First-principles data

[r2SCAN] vanadium manganese iron silicide VMnFe4Si2 (space group #166): number of electrons in occupied 3p states per Si atom = 3.1, Si 3p-band center vs. E_F (occupied states) = -5.01 eV
[r2SCAN] V4Mn5Fe intermetallic (space group #123): number of electrons in occupied 3d states per V atom = 3.9, V 3d-band center vs. E_F (occupied states) = -1.91 eV, number of electrons in occupied 3d states per Mn atom = 5.8, Mn 3d-band center vs. E_F (occupied states) = -2.29 eV, number of electrons in occupied 3d states per Fe atom = 6.7, Fe 3d-band center vs. E_F (occupied states) = -2.60 eV